Calculated properties

Sc2NiPd5 in Pbam; r2SCAN; density of states at the Fermi level 0.52 per eV per atom
SrCu2In2 in C2/m, no. 12; r2SCAN; formation enthalpy -0.3 eV/atom
Ag3Po2Cl2 in C2/m; r2SCAN+rVV10; imaginary part of the dielectric constant due to interband transitions at 3 eV 4.3; imaginary part of the dielectric constant due to interband transitions at 5 eV 6.1
InAlRuO6 in P-31c; r2SCAN; Ru atomic magnetic moment μ(Ru) 1.15 μ_B; O atomic magnetic moment μ(O) 0.06 μ_B
TaPd2Au2 in C2/m; r2SCAN; single-crystal elastic constant C11 307 GPa; single-crystal elastic constant C12 187 GPa; single-crystal elastic constant C13 135 GPa; single-crystal elastic constant C22 277 GPa; single-crystal elastic constant C23 176 GPa; single-crystal elastic constant C33 279 GPa
CaPt2Ge3 in C2/m, no. 12; r2SCAN; platinum 5d occupation number per atom 9.0; EF-referenced center of mass of the occupied Pt 5d partial DOS -3.98 eV; germanium 4s occupation number per atom 1.5; EF-referenced center of mass of the occupied Ge 4s partial DOS -8.83 eV; germanium 4p occupation number per atom 2.8; EF-referenced center of mass of the occupied Ge 4p partial DOS -4.02 eV
La4Cu2ZnMoO12 in C2/m, no. 12; r2SCAN; m* of holes at 5° from the normal to (001) 5.4 m₀; hole effective mass at 5° from the a axis 12 m₀; hole effective mass along the b axis 37 m₀
La4InN in Cmcm; r2SCAN; magnitude of CQ(N) 0.207 MHz; highest ν_NQR(N) 0.187 MHz